DFT results

* bare Mo(110), reaction [C6H13S]* + MoCl5 → Cl* + [C6H13S]MoCl4* at a full inhibitor layer of hexanethiol (bound by HexSH → C6H13S* + ½ H2; 5.9 per nm²), less one molecule per cell,, 1.54 nm² cell: r2SCAN+rVV10 (remark: not checked against measurements; the reference layer relaxed to a lower form; the top may be a constrained point on the way into the layer) energy of the transition state with respect to the separated reactants -0.91 eV
* uncovered cubic TaN(100) in a distorted form, reaction HfCp(NMe2)3 → C11H22HfN3* + H* (by C-H scission, on the surface's metal atoms; HfCp(NMe2)3 = (cyclopentadienyl)tris(dimethylamido)hafnium), in-plane cell area 1.54 nm², pressure of the gas 10 Pa: transition-state theory on r2SCAN+rVV10 (remark: this method missed its lab check on sticking probabilities; a structure isn't fully relaxed; includes a rearrangement of the surface; the ideal slab's distortion is peculiar to this cell; with estimated vibrations) common logarithm of the net per-site reaction rate in s⁻¹ at 150 °C, competition from other reactions ignored 0.8, common logarithm of the net per-site reaction rate in s⁻¹ at 250 °C, competition from other reactions ignored 3.1, common logarithm of the net per-site reaction rate in s⁻¹ at 350 °C, competition from other reactions ignored 4.0, common logarithm of the net per-site reaction rate in s⁻¹ at 450 °C, competition from other reactions ignored 4.0
* bare Ru(0001) surface, reaction Al(iBu)3 → Al(iBu)2* + iBu* (Al(iBu)3 = triisobutylaluminium) at a full inhibitor layer of aniline (bound by aniline → C6H6N* + ½ H2; 1.9 per nm²), less one molecule per cell,, supercell area of 1.57 nm²: r2SCAN+rVV10 (remark: not checked against measurements) ΔE, separated reactants → adsorbed products -2.85 eV
* amorphous SiO2 with 4.1 OH per nm², dicarbonyl(cyclopentadienyl)(ethyl)ruthenium adsorbed on a full inhibitor layer of acetic acid (bound by AcOH + OH* → C2H3O2* + H2O; 3.4 per nm²), 1.45 nm² cell: rev-vdW-DF2//r2SCAN+rVV10 (remark: not checked against measurements; one patch of a glass that a learned potential made; the slab has a lower form) molecular E_ads, negative for exothermic adsorption -0.65 eV
* amorphous Si3N4 with 4.3 NH2 and 4.3 NH per nm², carrying the product of N-H* + Ru(dmpd)2 → N-Ru(dmpd)* + Hdmpd, reaction Ru(dmpd)* + H2 → RuH* + Hdmpd, supercell area of 1.16 nm²: rev-vdW-DF2//r2SCAN+rVV10 (remark: not checked against measurements; its edge-sharing tetrahedra may be unusually reactive; one patch of a glass that a learned potential made; the precursor's own reaction is doubtful; the slab has a lower form) ΔE, separated reactants → adsorbed products 0.27 eV, E(separated products) − E(separated reactants) 2.68 eV, ΔE_des (gaseous product) 2.41 eV
* bare TiN(100) slab, reaction [C4H9S]* + Si2Cl6 → Cl* + [C4H9S]Si(SiCl3)Cl2 at a full inhibitor layer of butanethiol (bound by BuSH → C4H9S* + ½ H2; 5.6 per nm²), less one molecule per cell,, supercell area of 1.78 nm²: optB88-vdW//r2SCAN+rVV10 (remark: not checked against measurements; the reference layer relaxed to a lower form) energy of the transition state with respect to the separated reactants 1.45 eV, reaction barrier from the adsorbed state 2.07 eV
* bare NiAl(110) slab, reaction Hf(MeCp)2Me(OMe) → Hf(MeCp)2Me* + OMe* (Hf(MeCp)2Me(OMe) = methoxo(methyl)bis(methylcyclopentadienyl)hafnium), supercell area of 0.92 nm²: r2SCAN+rVV10 (remark: not checked against measurements) ΔEr for forming the adsorbed products from the non-interacting reactants, with the surface annealed -0.51 eV
* bare WC(0001), ending in W, reaction [C6H5N]H* + Hf(NMe2)4 → [C6H5N]Hf(NMe2)3* + HNMe2 (Hf(NMe2)4 = tetrakis(dimethylamido)hafnium) at a full inhibitor layer of aniline (bound by aniline → C6H6N* + ½ H2; 3.4 per nm²), 0.88 nm² cell: r2SCAN+rVV10 (remark: not checked against measurements; the layer has a lower form) energy of the transition state with respect to the separated reactants -0.49 eV, ΔE, separated reactants → adsorbed products -1.47 eV, E(separated products) − E(separated reactants) -0.75 eV